Simulation summary

clean monoclinic HfO₂(001) slab, C atom (bonded to 2 H, C and Ga; one of 2 alike) of intact adsorbed GaEt3, coverage 0.95 × 10¹⁴ cm⁻² by r²SCAN on r²SCAN+rVV10 geometries (remark: the surface is metastable, as it has a lower form) -> Bader charge of C (ground state) -0.33 e, Bader charge of C (with the core hole, counting its charge) -1.14 e, adsorbate's gain of Bader electrons with the core hole (which overstates the charge transfer) 0.13, range of the initial-state C 1s shifts over the like atoms (highest less lowest) 0.10 eV